{"formula": "intermediate in the aqueous cleavage of the Si-H bond of SiH(GeH3)2-H (a cluster model of SiGe) by NH2O⁻", "case": "3 further explicit waters, etchant at 1 mol/L, associative path; at this point: adduct", "xc": "B3LYP-D4/C-PCM", "interatomic distance r(Si-H) for the bond to the departing group [angstrom]": 1.498, "interatomic distance between Si and O in the new bond [angstrom]": 1.879, "new bond–leaving group bond angle [degrees]": 90}
{"formula": "second transition state in the aqueous cleavage of the Si-H bond of SiH(SiH3)(OH)-H (a cluster model of silicon) by HF2⁻", "case": "3 further explicit waters, etchant at 1 mol/L, associative path; at this point: Si-H breaks and H transfer", "xc": "B3LYP-D4/C-PCM", "interatomic distance r(Si-H) for the bond to the departing group [angstrom]": 1.800, "magnitude of the imaginary wavenumber [cm⁻¹]": 425}
{"formula": "gas-phase oxidative addition CuCp + SiH2Cl2 → CuH(SiHCl2)Cp", "xc": "ωB97X-D3(BJ)", "remark": "a species has a lower, rearranged form; a species is a high-lying triplet, not what would really form", "Si···H separation in the product after cleavage of this bond [angstrom]": 2.89, "MBO of the broken Si–H bond in the product": 0.03, "r_Cu–Si (new bond, product geometry) [angstrom]": 2.32, "MBO of the newly formed Cu–Si bond in the product": 0.72, "r_Cu–H (new bond, product geometry) [angstrom]": 1.54, "MBO of the newly formed Cu–H bond in the product": 0.85}
{"formula": "second intermediate in the aqueous cleavage of the Si-H bond of SiF3-H by OH⁻ with N(CH3)4⁺", "case": "3 further explicit waters, etchant at 1 mol/L, its parts already together, associative path; at this point: adduct", "xc": "B3LYP-D4/C-PCM", "interatomic distance r(Si-H) for the bond to the departing group [angstrom]": 1.501}
{"formula": "intermediate in the aqueous oxidation of the Si-H bond of SiH2(GeH3)-H (a cluster model of SiGe) by ClO⁻", "case": "3 further explicit waters, etchant at 1 mol/L, multistep oxidation; at this point: adduct", "xc": "B3LYP-D4/C-PCM", "interatomic distance r(Si-H) for the bond to the departing group [angstrom]": 1.533, "interatomic distance between Si and O in the new bond [angstrom]": 2.179, "new bond–leaving group bond angle [degrees]": 177}
{"formula": "first transition state in the aqueous oxidation of the Si-H bond of SiH2(OH)-H by peracetic acid", "case": "3 further explicit waters, etchant at 1 mol/L, multistep oxidation; at this point: Si-O forms and 2 H transfers", "xc": "B3LYP-D4/C-PCM", "interatomic distance r(Si-H) for the bond to the departing group [angstrom]": 1.488, "magnitude of the imaginary wavenumber [cm⁻¹]": 556, "forming Si–O bond distance [angstrom]": 1.980, "angle between the forming bond and the leaving-group bond [degrees]": 78}
{"formula": "pre-reaction complex for the gas-phase abstraction reaction SiH3N(CH3)2 + Br → SiH2N(CH3)2 + HBr", "case": "doublet", "xc": "ωB97X-D3(BJ)", "d(Si–H) for the bond broken by the reaction [angstrom]": 1.48, "Si-H Mayer bond order (bond broken by the reaction)": 0.96, "Br–H distance (bond formed in the reaction) [angstrom]": 3.27, "Mayer bond index of the Br-H bond that the reaction creates": 0.00}
{"formula": "gas-phase oxidative addition Ir(MeCp) + SiHCl3 → IrH(SiCl3)(MeCp)", "xc": "ωB97X-D3(BJ)", "remark": "an atom bridges the metal and another atom in the product", "Si···H separation in the product after cleavage of this bond [angstrom]": 2.46, "MBO of the broken Si–H bond in the product": 0.10, "r_Ir–Si (new bond, product geometry) [angstrom]": 2.22, "MBO of the newly formed Ir–Si bond in the product": 1.09, "r_Ir–H (new bond, product geometry) [angstrom]": 1.59, "MBO of the newly formed Ir–H bond in the product": 0.84}
{"formula": "gas-phase abstraction SiH(N(CH3)2)3 + NH2 → Si(N(CH3)2)3 + NH3", "xc": "ωB97X-D3(BJ)", "distance between the Si and H atoms of the reacting bond in the first reactant [angstrom]": 1.49, "Mayer bond order (MBO) of the reactive Si–H bond in the first reactant": 0.97, "Hirshfeld charge of Si in the first reactant [e]": 0.41}
{"formula": "the first transition state in the aqueous oxidation of the Si-H bond of Si(OSiH3)2(SiH3)-H (a cluster model of silicon's native oxide) by peracetic acid with HF", "case": "3 further explicit waters, etchant at 1 mol/L, its parts already together, multistep oxidation; at this point: Si-O forms and H transfer", "xc": "B3LYP-D4/C-PCM", "interatomic distance r(Si-H) for the bond to the departing group [angstrom]": 1.483, "magnitude of the imaginary wavenumber [cm⁻¹]": 366, "forming Si–O bond distance [angstrom]": 2.150, "angle between the forming bond and the leaving-group bond [degrees]": 74}
{"formula": "gas-phase oxidative addition CuCp + SiH4 → CuH(SiH3)Cp", "xc": "ωB97X-D3(BJ)", "remark": "a species has a lower, rearranged form; a species is a high-lying triplet, not what would really form", "Si···H separation in the product after cleavage of this bond [angstrom]": 2.79, "MBO of the broken Si–H bond in the product": 0.05, "r_Cu–Si (new bond, product geometry) [angstrom]": 2.35, "MBO of the newly formed Cu–Si bond in the product": 0.69, "r_Cu–H (new bond, product geometry) [angstrom]": 1.58, "MBO of the newly formed Cu–H bond in the product": 0.76}
{"formula": "first transition state in the aqueous cleavage of the Si-H bond of Si-H at a corner of a ten-atom cage cut from silicon and capped with H, as on a (111) face (a cluster model of silicon) by OH⁻ with N(CH3)4⁺", "case": "3 further explicit waters, etchant at 1 mol/L, its parts already together, associative path; at this point: Si-O forms", "xc": "B3LYP-D4/C-PCM", "interatomic distance r(Si-H) for the bond to the departing group [angstrom]": 1.486, "magnitude of the imaginary wavenumber [cm⁻¹]": 104, "forming Si–O bond distance [angstrom]": 2.524, "angle between the forming bond and the leaving-group bond [degrees]": 77}
{"formula": "TS(SiH2I2 + Si2Cl6 → SiHI2SiCl3 + SiHCl3, gas-phase silylation)", "case": "singlet path", "xc": "ωB97X-D3(BJ)", "forming Si–H bond length [angstrom]": 1.58, "Mayer's bond order for the nascent silicon-hydrogen bond": 0.47}
{"formula": "the first transition state in the aqueous oxidation of the Si-H bond of SiH(SiH3)(OH)-H (a cluster model of silicon) by peracetic acid", "case": "3 further explicit waters, etchant at 1 mol/L, multistep oxidation; at this point: Si-O forms and 2 H transfers", "xc": "B3LYP-D4/C-PCM", "interatomic distance r(Si-H) for the bond to the departing group [angstrom]": 1.487, "magnitude of the imaginary wavenumber [cm⁻¹]": 388, "forming Si–O bond distance [angstrom]": 2.061, "angle between the forming bond and the leaving-group bond [degrees]": 77}
{"formula": "the intermediate in the aqueous cleavage of the Si-H bond of SiH2(CH3)-H (a cluster model of hydrogen-rich SiC or SiCO) by F⁻", "case": "3 further explicit waters, etchant at 1 mol/L, associative path; at this point: adduct", "xc": "B3LYP-D4/C-PCM", "interatomic distance r(Si-H) for the bond to the departing group [angstrom]": 1.576, "interatomic distance between Si and F in the new bond [angstrom]": 1.946, "new bond–leaving group bond angle [degrees]": 175}
{"formula": "intermediate in the aqueous oxidation of the Si-H bond of Si(OSiH3)(SiH3)2-H (a cluster model of silicon's native oxide) by peracetic acid with HF", "case": "3 further explicit waters, etchant at 1 mol/L, its parts already together, multistep oxidation; at this point: adduct", "xc": "B3LYP-D4/C-PCM", "interatomic distance r(Si-H) for the bond to the departing group [angstrom]": 1.558}
{"formula": "the gas-phase protolysis SiH2I2 + CH3C(O)OH → SiHI2OC(CH3)(O) + H2", "xc": "ωB97X-D3(BJ)", "distance between the Si and H atoms of the reacting bond in the first reactant [angstrom]": 1.48, "Mayer bond order (MBO) of the reactive Si–H bond in the first reactant": 0.94, "Hirshfeld charge of Si in the first reactant [e]": 0.24, "d(H–O) of the reacting bond in the second reactant [angstrom]": 0.97, "second-reactant Mayer bond order for the H–O bond that undergoes reaction": 0.95}
{"formula": "the gas-phase oxidative addition IrH(PF3)3 + SiH4 → IrH2(SiH3)(PF3)3", "xc": "ωB97X-D3(BJ)", "Si···H separation in the product after cleavage of this bond [angstrom]": 2.64, "MBO of the broken Si–H bond in the product": 0.09, "r_Ir–Si (new bond, product geometry) [angstrom]": 2.42, "MBO of the newly formed Ir–Si bond in the product": 0.74, "r_Ir–H (new bond, product geometry) [angstrom]": 1.62, "MBO of the newly formed Ir–H bond in the product": 0.73}
{"formula": "transition state of the gas-phase oxidative addition Ir(hfac)(CO)2 + SiH2Cl2 → IrH(SiHCl2)(hfac)(CO)2", "case": "singlet path; hfac: hexafluoroacetylacetonate", "xc": "ωB97X-D3(BJ)", "length of the breaking Si–H bond [angstrom]": 1.57, "Si-H Mayer bond order (breaking bond)": 0.73, "forming Ir–Si bond length [angstrom]": 2.58, "Mayer's bond order for the nascent iridium-silicon bond": 0.44, "forming Ir–H bond length [angstrom]": 1.91, "Mayer's bond order for the nascent iridium-hydrogen bond": 0.21}
{"formula": "the reactant complex of the gas-phase abstraction SiH(N(CH3)2)3 + Cl → Si(N(CH3)2)3 + HCl", "case": "doublet", "xc": "ωB97X-D3(BJ)", "d(Si–H) for the bond broken by the reaction [angstrom]": 1.47, "Si-H Mayer bond order (bond broken by the reaction)": 1.00, "Cl–H distance (bond formed in the reaction) [angstrom]": 2.99, "Mayer bond index of the Cl-H bond that the reaction creates": 0.00}
{"formula": "the gas-phase oxidative addition Ir(Me-amd)(CO) + SiH2Cl2 → IrH(Me-amd)(SiHCl2)(CO)", "case": "Me-amd: N,N'-dimethylacetamidinate", "xc": "ωB97X-D3(BJ)", "Si···H separation in the product after cleavage of this bond [angstrom]": 2.36, "MBO of the broken Si–H bond in the product": 0.13, "r_Ir–Si (new bond, product geometry) [angstrom]": 2.23, "MBO of the newly formed Ir–Si bond in the product": 1.14, "r_Ir–H (new bond, product geometry) [angstrom]": 1.60, "MBO of the newly formed Ir–H bond in the product": 0.83}
{"formula": "first transition state in the aqueous cleavage of the Si-H bond of Si(SiH3)F2-H (a cluster model of silicon) by HF with H3O⁺", "case": "3 further explicit waters, etchant at 1 mol/L, its parts already together, associative path; at this point: Si-F forms and H transfer", "xc": "B3LYP-D4/C-PCM", "interatomic distance r(Si-H) for the bond to the departing group [angstrom]": 1.469, "magnitude of the imaginary wavenumber [cm⁻¹]": 91, "forming Si–F bond distance [angstrom]": 2.284, "angle between the forming bond and the leaving-group bond [degrees]": 78}
{"formula": "the intermediate in the aqueous oxidation of the Si-H bond of Si(OH)-H on an edge of a ten-atom cage cut from silicon and capped with H, as on a (100) face (a cluster model of silicon) by ClO⁻", "case": "3 further explicit waters, etchant at 1 mol/L, multistep oxidation; at this point: adduct", "xc": "B3LYP-D4/C-PCM", "interatomic distance r(Si-H) for the bond to the departing group [angstrom]": 1.493}
{"formula": "the third transition state in the aqueous cleavage of the Si-H bond of SiH(NH2)2-H (a cluster model of hydrogen-rich nitride or polysilazane) by HF", "case": "3 further explicit waters, etchant at 1 mol/L, associative path; at this point: Si-H breaks and H transfer", "xc": "B3LYP-D4/C-PCM", "interatomic distance r(Si-H) for the bond to the departing group [angstrom]": 2.533, "magnitude of the imaginary wavenumber [cm⁻¹]": 393}